DFT results

According to r2SCAN ΔSCF on HSE06 geometries, a Si atom (bonded to 1 H at 1.49 Å, 1 O at 1.63 Å and 2 Si at 2.29 to 2.32 Å; bonded to the added H; 2.3 Å into the Si from the interface) at an O vacancy with added H (charge 0; spin moment 1 μB; 1.1 Å into the Si from the interface) in a stack of (001)Si/SiO$_2$ structure (model no. 2) (remark: atoms' shifts narrowly missed their lab check; one small model of the interface; the mean of any spin-split line; the passivant doesn't stay bonded at the defect; the frozen core made Si's shifts 12% too large in test molecules) has a core-level Si 2p binding-energy shift (relative to the mean line inside the Si without the defect) of 0.74 eV.